Computed values

crystal  case  theory  remark  result
thermal ALD of ZrAl3 on Al-terminated D023-ZrAl3(110) from ZrCpCl3, then Al(CH3)3  doses: 10 Pa for 2 s then 100 Pa for 10 s, with 5 s purges  a mean-field microkinetic model on RPBE//rev-vdW-DF2 (worse than guessing on published processes)  this model missed its lab check; the model has no sink for the precursor's carbon, so any that stays limits growth; the cycles deposit an excess of the co-reactant's metal, with solid C favoured; the co-reactant alone keeps depositing its own metal  net GPC (Al, 400 °C) 29 atoms/nm²; net GPC (Zr, 400 °C) 0.00 atoms/nm²
NiAl growth by thermal ALD on the aluminum-terminated (100) surface of NiAl with NiCl2 as the first precursor and AlH3(N(CH3)3) as the second  doses: 10 Pa for 2 s then 100 Pa for 10 s, with 5 s purges  a mean-field microkinetic model on r²SCAN+rVV10//rev-vdW-DF2 (worse than guessing on published processes)  this model missed its lab check; growth may be false or begin too cold, as the functionals may put it too far downhill; growth from the precursor alone may be false; saturation is unsure, as dense layers rebuild the surface; unlimited, CVD-like growth from an endless supply of gas, off the film's composition, with solid NiCl2 favoured; the amount may depend on the film's assumed reach  net GPC (Al, 300 °C) 230000 atoms/nm²; net GPC (Ni, 300 °C) 37 atoms/nm²
three-step thermal ALD of Ni2Al3 with Ni(PF3)4, AlCl3 and H2 pulses, in that order, on Al-terminated Ni2Al3(10-11)  doses: 10 Pa for 2 s then 100 Pa for 10 s then 100 Pa for 10 s, with 5 s purges  a mean-field microkinetic model on rev-vdW-DF2 (worse than guessing on published processes)  this model missed its lab check; no growth of Ni2Al3; that may be false, as this functional puts deposition too far uphill; not yet steady  net GPC (Al, 400 °C) -0.032 atoms/nm²; net GPC (Ni, 400 °C) -0.019 atoms/nm²
thermal ALD of RuAl on Al/Ru-terminated RuAl(110) from Ru(EtCp)2, then Al(CH3CH(CH2)CH3)3  doses: 10 Pa for 2 s then 100 Pa for 10 s, with 5 s purges  a mean-field microkinetic model on optB88-vdW//rev-vdW-DF2 (worse than guessing on published processes)  this model missed its lab check; the model has no sink for the precursor's carbon, so any that stays limits growth; no growth of RuAl, with solid C favoured; that may be false, as this functional puts deposition too far uphill; not yet steady  net GPC (Al, 100 °C) 0.39 atoms/nm²; net GPC (Ru, 100 °C) 0.00 atoms/nm²